We ran r2SCANh on a neutral O-site vacancy (V_O) in calcite-type InBO₃ and found that its net moment change per monovacancy (ΔM_vac) is 0.00 μ_B.

We ran r²SCAN on a neutral O-site vacancy (V_O) in Ba2 Hf6 O16 Th1 (R-3) and found that its net moment change per monovacancy (ΔM_vac) is 0.00 μ_B.

When a neutral Zn-site vacancy (V_Zn) in In2 O6 Sn1 Zn1 (Ibca) is calculated with r²SCAN, the net moment change per monovacancy (ΔM_vac) is 0.00 μ_B.

We ran r²SCAN on a neutral Rh-site vacancy (V_Rh) in Ga1 Rh5 Ti2 (Pbam) and found that its net moment change per monovacancy (ΔM_vac) is 0.00 μ_B.

When a neutral O-site vacancy (V_O) in Ca2 Ge7 O16 (P-4b2) is calculated with r²SCAN, the net moment change per monovacancy (ΔM_vac) is 0.00 μ_B.

We ran r2SCAN+rVV10 on a neutral Se-site vacancy (V_Se) in Cd2 Cu1 Ga1 Se4 (I-42m) and found that its net moment change per monovacancy (ΔM_vac) is 0.00 μ_B.

When a neutral O-site vacancy (V_O) in Ba3 Ge1 O5 (I4/mcm) is calculated with r²SCAN, the net moment change per monovacancy (ΔM_vac) is 0.00 μ_B.

When a neutral B vacancy in MgB2O4 (C2/c) is calculated with r²SCAN, the net moment change per monovacancy (ΔM_vac) is 1 μ_B.

We ran r²SCAN on a neutral Ca-site vacancy (V_Ca) in Ca1 Cd2 Pt1 (Cmcm) and found that its net moment change per monovacancy (ΔM_vac) is 0.00 μ_B.

When a neutral Ni-site vacancy (V_Ni) in Ge2 Nd1 Ni1 (Cmcm) is calculated with r²SCAN (remark: 4f moments left out), the net moment change per monovacancy (ΔM_vac) is 0.00 μ_B.

When a neutral Sc-site vacancy (V_Sc) in Mg2 O6 Sb1 Sc1 (R3) is calculated with r2SCAN+rVV10, the net moment change per monovacancy (ΔM_vac) is 1 μ_B.

When a neutral O-site vacancy (V_O) in lanarkite-type Pb₂MoO₅ is calculated with r2SCAN+rVV10, the net moment change per monovacancy (ΔM_vac) is 0.00 μ_B.